Computed values

1. ferroelectric Pca2_1 Hf0.5Zr0.5O2(111) film sandwiched between Ru(0001) electrodes under short-circuit conditions, 6 cation planes thick, ordered alloy, hcp Ru strained to fit the film, abrupt single-domain model, polarization counted from cubic fluorite, with Zn in place of all the outermost cations and 1 O removed for each outermost cation at its top interface, polarized away from the top interface: RPBE on r2SCAN+rVV10 geometries (remark: not checked against measurements) out-of-plane electric field in the film (negative if it opposes the polarization) -6.3 MV/cm
2. short-circuited TiN(111)/Hf0.5Zr0.5O2(001)/TiN(111) capacitor with a polar Pca2_1 film and Ti-terminated electrodes, 8 cation planes thick, ordered alloy, rock-salt TiN strained to fit the film, abrupt single-domain model, polarization counted from cubic fluorite, with Nb in place of all the outermost cations and 1/2 O added for each outermost cation at its top interface, polarized away from the top interface: PBEsol on r2SCAN+rVV10 geometries (remark: not checked against measurements; the film became distorted at an interface) out-of-plane electric field in the film (negative if it opposes the polarization) -6.7 MV/cm